Computed values

crystal & symmetry & method & result \\
\hline
osbornite (titanium nitride) & - & r2SCAN-L & N(E) within ~0.2 eV of EF 0.433 states/eV per atom; average Fermi velocity 6.844 10⁵ m/s \\
orthorhombic cesium indium phosphide Cs2InP & No. 38 & revTPSS & mean atomic volume 41.7 Å³/atom \\
CaSr3S4 & Cmmm & DFT-HSE06 & computed band-gap energy 3.43 eV \\
rhombohedral In6NP4As & No. 146 & DFT-r2SCAN & softest optical mode frequency at q = 0 (negative if unstable) 54.35 1/cm \\